Simulation summary

With DFT-HSE06, we obtain for Sc2Ti5O13 [C2/c] a theoretical minimum direct energy gap of 4.27 eV.
Calculations on KMg₂BiSe [P2₁/c] with DFT-HSE06 yield a theoretical minimum direct energy gap of 1.36 eV.
With r²SCAN+U, we obtain for Lu₃BiMo₂O₁₂ [P1̄] a theoretical minimum direct energy gap of 2.72 eV.
With DFT-HSE06, we obtain for K₂Sb₄S₇ [C2/c] a theoretical minimum direct energy gap of 2.31 eV.
Calculations on lead diselenide [I4/mcm] with DFT-HSE06 yield a theoretical minimum direct energy gap of 0.73 eV.
Calculations on La₂ScGa₅O₁₂ [C2] with DFT-HSE06 yield a theoretical minimum direct energy gap of 5.21 eV and a density of 5.66 g/cm3.
With DFT-HSE06, we obtain for Pb₃WO₆ [R3] a theoretical minimum direct energy gap of 3.55 eV, a theoretical band gap with SOC of 2.99 eV, a density of 9.02 g/cm3 and a ΔE vs. competing phases of 76 meV atom⁻¹.
With DFT-HSE06, we obtain for ZnPtTeO₆ [P4₂nm] a theoretical minimum direct energy gap of 2.24 eV, a density of 8.20 g/cm3 and a ΔE vs. competing phases of 6 meV atom⁻¹.